Within DFT-HSE06, a Co₂Mn(001) slab [Cmcm, no. 63] (d_slab = 3.9 Å) (remark: doubtful) is found to have a work function of 4.30 eV. Within DFT-PBEsol, an IrPZr(100) slab [Pnma, no. 62] (d_slab = 6.5 Å) is found to have a work function of 4.55 eV. The (100) surface of SnAs (tin arsenide) [I4mm, no. 107] (d_slab = 9.9 Å) was studied in r²SCAN+rVV10, where its work function equals 4.96 eV. a Ba₂NiZn(112̄0) slab [R3m, no. 160] (d_slab = 4.3 Å) was studied in WC, where its work function equals 1.13 eV. A (110)-oriented film of CoMo₄Ta₅ (~9 Å thick, outermost Co replaced by Ni) was studied in DFT-HSE06, where its work function equals 4.77 eV. a MoNb₃Ta(010) slab [P1̄, no. 2] (d_slab = 10.3 Å) was studied in HISS+SOC, where its work function equals 3.72 eV. Within DFT-HSE06, a MgS₂Sc(112̄0) slab [R3̄m, no. 166] (d_slab = 3.6 Å) is found to have a work function of 2.78 eV. Within HSE12s, a CoZr₄(010) slab [Ibam, no. 72] (d_slab = 12.6 Å) is found to have a work function of 3.50 eV. Within r²SCAN+D3(BJ)-ATM, I substituting for Se (3-fold site) in a sheet of HfSe3 (1 in 48) is found to have a work function of 5.42 eV. Within DFT-r2SCAN, the (11-20) surface of Ti3VCN3 [R3m] (5.9 Å film) is found to have a work function of 3.50 eV. Within DFT-PBEsol, an Ir₂Ti₂Y(100) slab [I4/mmm, no. 139] (d_slab = 8.4 Å) is found to have a work function of 3.89 eV. Within DFT-HSE06, a Nb₅W₃(110) slab [P4/mmm, no. 123] (d_slab = 4.5 Å) is found to have a work function of 4.56 eV. Within DFT-PBEsol, a BaInPt₂(112̄0) slab [R3̄m, no. 166] (d_slab = 4.6 Å) is found to have a work function of 3.85 eV. Within DFT-r2SCAN, an AuBaMg(101̄0) slab [P6̄2m, no. 189] (d_slab = 7.0 Å) is found to have a work function of 2.26 eV. an Au₄RhY₅(110) slab [P4/mmm, no. 123] (d_slab = 7.5 Å) was studied in HISS, where its work function equals 3.36 eV. an AsGeRu₂Sr(100) slab [I4mm, no. 107] (d_slab = 6.3 Å) was studied in DFT-r2SCAN, where its work function equals 3.94 eV. Within DFT-HSE06, a CuGe₂Pd₈(001) slab [Immm, no. 71] (d_slab = 11.5 Å) is found to have a work function of 4.90 eV. Within r²SCAN+SOC, the (11-20) surface of In2Ga2PSb3 [R-3m] (7.9 Å film) is found to have a work function of 4.55 eV. Within DFT-PBEsol, a Cu₈Rh(110) slab [I4/mmm, no. 139] (d_slab = 21.5 Å) is found to have a work function of 4.70 eV. Within HISS, an Au₃Pd₄Sc(100) slab [I4/mmm, no. 139] (d_slab = 10.2 Å) is found to have a work function of 4.72 eV. Within DFT-PBEsol, a CaCu₂In(001) slab [Pmma, no. 51] (d_slab = 7.2 Å) is found to have a work function of 3.74 eV. an Al₃Ti₂(110) slab [P4/m, no. 83] (d_slab = 17.7 Å) was studied in DFT-PBEsol, where its work function equals 3.82 eV. Within DFT-HSE06, an ordered Ta₀.₈Nb₀.₂W(110) slab [P4/mmm, no. 123] (d_slab = 9.1 Å) is found to have a work function of 4.91 eV. The (110) surface of MoMnFeAl [F-43m] (4.1 Å film) was studied in PBEsol+SOC, where its work function equals 4.86 eV.